Calculated properties

- FeS (P4/nmm), sheet, 1 layer: MACE-MPA-0 (machine-learned potential) (remark: doubtful: it includes the strain energy of another functional's geometry) formation energy -0.52 eV/atom
- monoclinic HfS4Sn (#10): r²SCAN+D3(BJ) formation energy -1.18 eV/atom